DFT results

SOGGA run on ZrMgSb (P4/nmm) finished: lowest q = 0 optical phonon frequency ν_opt (minus sign if imaginary) = 92.85 1/cm
PET-MAD-S 1.6 (machine-learned potential) run on WYN3(001) surface (C2/c), 8.7 Å film finished: E_surf = 1.82 J/m²
hybrid DFT (HSE06) run on RuPdAs (F-43m), (110) surface, 8.1 Å film finished: N(E) within ~0.2 eV of EF = 0.447 states/eV per atom
DFT-PBEsol run on InCo4S8(001) surface (F-43m), 14.4 Å film finished: WF = 5.44 eV
WC run on Zn2IrMg2 (C2/c) finished: N(E) within ~0.2 eV of EF = 0.374 states/eV per atom
DFT (r2SCAN) run on In3Ga3P2Sb3As (P1) finished: crystal density = 5.286 g/cm³, avg. NN distance rNN = 2.542 angstrom, a = 6.031 angstrom, lattice parameter b = 6.081 angstrom, c-axis lattice parameter = 9.526 angstrom, average distance between Sb and its 4 nearest neighbours = 2.707 angstrom
DFT-PBEsol run on Ca2NbN3 (Cmc21) finished: formation energy from the elements = -1.29 eV/atom
DFT (r2SCAN) run on ordered Be2Hf0.25Zr0.75 (Fmmm) finished: N(E) within ~0.4 eV of EF = 0.595 states/eV per atom, alloy formation enthalpy from the P6/mmm parent compounds Be2Hf and Be2Zr = 0.859 meV per atom
hybrid DFT (HSE06) run on SnPbLa2O6 (R3) finished: CBM effective mass = 1.32 m_e
DFT-PBEsol run on NiAs-type AlP(11-20) surface (P63/mmc), 8.9 Å film finished: N(E) within ~0.4 eV of EF = 0.218 states/eV per atom
BEEF-vdW run on Y4RuCu3 (P4/mmm), (110) surface, 4.8 Å film (remark: doubtful: it includes the strain energy of another functional's geometry) finished: E_surf = 1.13 J/m²
DFT (LDA) run on SrScIn (P4/nmm), (100) surface, 9.8 Å film (remark: doubtful: it includes the strain energy of another functional's geometry) finished: E_surf = 1.01 J/m²
r2SCAN+D3(BJ) run on Ga2Zn3Ge3N8 (P-4), neutral missing Ga atom (site 1 of 2), 32-atom cell finished: net spin magnetic moment per cell = 3 μB, largest atomic spin magnetic moment = 0.537 μB
PET-OMAD-S (machine-learned potential) run on Sc5SeS5 (C2/m) finished: lowest q = 0 optical phonon frequency ν_opt (minus sign if imaginary) = 99.57 1/cm
HISS run on InZn2Pt9 (P4/mmm) finished: N(E) within ~0.4 eV of EF = 0.543 states/eV per atom
DFT (r2SCAN) run on TlPt5As (P4/mmm), neutral missing As atom, 28-atom cell, from the pure elements finished: ΔEf = 3.04 eV